At the r2SCAN meta-GGA level, TiTa (space group P2_1/m, No. 11) shows a magnetic moment of 0.02 μ_B/atom.
According to r2SCAN meta-GGA, Er2Au2In (space group P4/mbm, No. 127) (remark: metallic, and in good metals electrons carry most of the heat) has a Pugh ratio (K/G) of 2.47, a v_l of 3.43 km s⁻¹, a transverse sound velocity of 1.76 km s⁻¹, a Debye velocity of 1.97 km s⁻¹, a Debye temperature of 207 K and a minimum lattice thermal conductivity κ_min of 0.48 W/(m·K).